DFT results

crystal  symmetry  system  functional  remark  result
monoclinic HfO2  P21/c  Y on Hf's site next to interstitial Cu, charge -1, spin 1/2, about C1 symmetry, nucleus: Hf with 7 O at 2.04 to 2.26 Å, 4.28 Å from the atom with the most spin  DD-PBE0 on HSE06 geometries  this charge is never the stable one  atomic spin population (Voronoi partitioning) 0.018 electrons
A-La2O3  -  antimony-on-lanthanum substitution (Sb_La), charge -1, spin 1/2, about Cs symmetry, nucleus: La with 7 O at 2.34 to 2.77 Å, 4.03 Å from the atom with the most spin, mean of 2 alike  r2SCAN on HSE06 geometries  this charge is never the stable one  atomic spin population (Voronoi partitioning) 0.009 electrons
monoclinic ZrO2  P2_1/c  calcium–fluorine complex (Ca_Zr–F_O), charge 0, spin 1/2, on the O site with 3 Zr at a mean 2.09 Å, about C1 symmetry, nucleus: Ca with 1 F at 2.23 Å and 6 O at 2.26 to 2.40 Å, part of the defect, 2.36 Å from the atom with the most spin  hybrid DFT (HSE06)  this charge is never the stable one  atomic spin population (Voronoi partitioning) 0.015 electrons; net s-electron spin within the atom's projector augmented-wave sphere 0.004 electrons; site-projected net spin of p character (PAW sphere) 0.004 electrons; d-projected spin magnetization within the atom's PAW sphere 0.006 electrons
4H-SiC  -  aluminum–carbon complex (Al_Si–C_Si), 4H polytype, charge 0, spin 1/2, on the quasi-cubic site of Si and the quasi-cubic site of Si, about C1 symmetry, nucleus: C with 4 C at 1.59 to 1.68 Å, part of the defect, 1.59 Å from the atom with the most spin  r2SCAN on HSE06 geometries  -  atomic spin population (Voronoi partitioning) -0.004 electrons
Si  -  interstitial copper (Cu_i), charge 0, spin 1/2, about Td symmetry, nucleus: Si with 4 Si at 2.35 to 2.36 Å, 9.73 Å from the atom with the most spin, mean of 12 alike  DD-PBE0 on HSE06 geometries  probably depends on the cell's size  atomic spin population (Voronoi partitioning) 0.005 electrons